DFT results

| compound | space group | functional | result |
|---|---|---|---|
| CaLaMg$_{10}$ | Pmmm, no. 47 | r2SCAN meta-GGA | average atomic basin volume of calcium from Bader analysis 18.8 Å³; average atomic basin volume of lanthanum from Bader analysis 31.4 Å³; average atomic basin volume of magnesium from Bader analysis 18.9 Å³ |
| Mg3Ag | Pmmn | r2SCAN meta-GGA | C$_{abs}$/V of a small sphere in water (400–700 nm) 7.8 μm²/μm³; C$_{abs}$/V of a small sphere in water (700–1350 nm) 3.1 μm²/μm³ |
| Co25Si9 | P-3 | r2SCAN meta-GGA | density of electronic states at ε$_F$ 0.78 per eV per atom |
| BaO$_{18}$W$_6$ | P6mm, no. 183 | r2SCAN+U | magnetic moment 0.0 Bohr magnetons per atom |
| Ag$_4$Au$_5$Pd$_4$ | I4/m, no. 87 | r2SCAN meta-GGA | partial DOS of Pd 4d states at E$_F$ per eV and Pd atom 0.38; partial DOS of Ag 4d states at E$_F$ per eV and Ag atom 0.054; partial DOS of Au 5d states at E$_F$ per eV and Au atom 0.065 |
| Bi$_4$CaScY$_2$ | P2/m, no. 10 | r2SCAN+rVV10 | C$_{abs}$/V of a small sphere in water (400–700 nm) 14 μm²/μm³; C$_{abs}$/V of a small sphere in water (700–1350 nm) 7.6 μm²/μm³ |
| LaPSb$_2$ | Pm, no. 6 | r2SCAN+rVV10 | V/N 28 Å³ per atom |
| Te$_2$V | R3m, no. 160 | r2SCAN+rVV10 | minimum V–Te interatomic distance 2.71 Å |